Ni5CoFe4Mn2 (space group Pmm2), -1% uniaxial strain parallel to [010] / MEAM (force field) / volume 11.5 A^3/atom
CdTiN2 (space group I-42d) / MS1 / volume 14.1 A^3/atom
Ga3Al2N3As2 (space group C2), -1.5% (001) biaxial strain / HSE / volume 14.4 A^3/atom
ZrBiLaSrO6 (space group R3) / GGA-PBEsol / volume 15.7 A^3/atom
Se3S (space group C2), C2 atomic arrangement with 50% mixed pairs / HSE06+D3 / volume 31.2 A^3/atom
InNi3 (space group Pm-3m) / TPSS / volume 12.7 A^3/atom
TiPt2S6 (space group R-3), at 3 GPa / rev-vdW-DF2 / volume 17.8 A^3/atom
NiSc5Mg4 (space group P4/mmm), +1% uniaxial strain parallel to [001] / LDA / volume 20.5 A^3/atom